With HSE06, we obtain for Fe on Zr's site in monoclinic ZrO2 [P21/c] (net spin 6 μB at charge +2 and 5 μB at charge +1) (remark: from an extrapolated curve; such values missed their lab check) a Franck–Condon energy EFC in final charge state +2, from the ground-state geometry of initial charge state +1 of 1.03 eV and a Huang–Rhys factor for lattice relaxation after the charge-state change +1 → +2, evaluated in charge state +2 of 25.